Calculated properties

hydroxylated α-cristobalite SiO2(101) (single silanols, 4.9 OH/nm²), band of the symmetric Mo-Cl stretch of Cl bonded to Mo (one mode per cell) at the reacting site before the step O-MoCl4* + N2H4 → O-MoCl3(NHNH2)* + HCl (earlier: MoCl5 binds at O-H and loses Cl as HCl), cell covering 1.6 square nanometres; DFT (PBEsol) (remark: not checked against measurements); IR band intensity per simulation cell (electric field along the surface normal): 22 km/mol
β-Si3N4(0001) with surface densities of 6.0 nm⁻² for NH2 and 6.0 nm⁻² for NH, band of the symmetric N-C stretch of CH3 bonded to N (one mode per cell) at the reacting site after the step N-H* + Mo(NtBu)2(NMe2)2 → N-Mo(NtBu)2(NMe2)* + HNMe2, cell covering 1.5 square nanometres; rev-vdW-DF2 (remark: not checked against measurements; the product may have lower forms); IR band intensity per simulation cell (electric field along the surface normal): 0.9 km/mol
(2×1) Si(001) with H termination everywhere else, band of the bend of GeH bonded to Ge and two Si (2 modes per cell) at the reacting site after the step AsH3(g) → AsH2* + H* (at the two atoms of one dimer (bare Ge and bare Ge)), cell covering 2.4 square nanometres; rev-vdW-DF2 (remark: not checked against measurements; the product may have lower forms); IR band intensity per simulation cell (electric field along the surface normal): 0.3 km/mol
a-InGaZnO4 (6.9 OH/nm²), band of the bend of OH bonded to Ga and In (the higher in wavenumber of 2 such; one mode per cell) at the reacting site before the step O-AlCl2* + H2O → O-AlCl(OH)* + HCl (earlier: AlCl3 monomer binds at O-H and loses Cl as HCl), cell covering 1.2 square nanometres; rev-vdW-DF2 (remark: not checked against measurements; one small patch, and a learned potential made the glass); IR band intensity per simulation cell (electric field along the surface normal): 3.3 km/mol
hydroxylated α-Al2O3(0001), with 15.3 bridging OH per nm², band of the symmetric Si-O stretch of O bonded to C and Si (the lower in wavenumber of 2 such; one mode per cell) at the reacting site after the step O-H* + SiPh(OMe)3 → O-SiPh(OMe)2* + MeOH, 1.4 nm² cell; DFT (PBEsol) (remark: not checked against measurements; the product may have lower forms); IR band intensity per simulation cell (electric field along the surface normal): 0.6 km/mol
Ge(001)-2×1 surface without adsorbates, band of the Ge-H stretch of GeH bonded to three Ge (one mode per cell) at the reacting site after the step SiH2Cl2(g) → SiHCl2* + H* (at the two atoms of one dimer (bare Ge and bare Ge)), cell covering 2.6 square nanometres; DFT (PBEsol) (remark: not checked against measurements; the product may have lower forms); IR band intensity per simulation cell (electric field along the surface normal): 15 km/mol
amorphous HfO2 with 6.7 OH per nm², band of the Hf-O stretch of OH bonded to two Hf (the higher in wavenumber of 2 such; 2 modes per cell) at the reacting site after the step O-HfCl3* + H2O → O-HfCl2(OH)* + HCl (earlier: HfCl4 binds at O-H and loses Cl as HCl), 1.2 nm² cell; DFT (PBEsol) (remark: not checked against measurements; one small patch, and a learned potential made the glass; the product may have lower forms; less sure, as it couples to atoms that were held; rough, from few k-points); IR intensity per cell summed over both in-plane directions: 180 km/mol
bare Ru(0001) surface, band of the torsion of CH3 bonded to three Ru (one mode per cell) at the reacting site before the step Me* + H* → CH4 (earlier: CH4 dissociates at a bond to H), cell covering 1.0 square nanometres; rev-vdW-DF2 (remark: not checked against measurements); IR band intensity per simulation cell (electric field along the surface normal): 0.0 km/mol
bare Ir(111) surface, band of the rock of CH3 bonded to C (mixed with the twist of CH2 bonded to C and Ir; the 3rd highest in wavenumber of 3 such; one mode per cell) at the reacting site after the step ZnEt* → Zn* + Et* (earlier: ZnEt2 dissociates at its bond to Et), cell covering 1.0 square nanometres; r2SCAN+rVV10 (remark: not checked against measurements; noisy force constants; the product may have lower forms); IR band intensity per simulation cell (electric field along the surface normal): 0.0 km/mol